Simulation summary

With r2SCAN+rVV10//rev-vdW-DF2, we obtain for the surface reaction RuO2_ads → RuO_ads + O_ads on Ru(0001) with 5.9 × 10¹⁴ cm⁻² of preadsorbed N (A = 1.02 nm²) (remark: the same calculation in rev-vdW-DF2 missed its lab check on clean surfaces' barriers; any barrier to entering the layer is left out) an apparent activation energy relative to the gas-phase reactant of -3.88 eV.

Calculations on the reaction H2O2* → OOH* + H* on Mo(110) with optB88-vdW//rev-vdW-DF2 (remark: the same calculation in rev-vdW-DF2 missed its lab check; only an estimate, as no saddle converged; a reactant or product has no intact minimum) yield an apparent activation energy relative to the gas-phase reactant of -0.83 eV.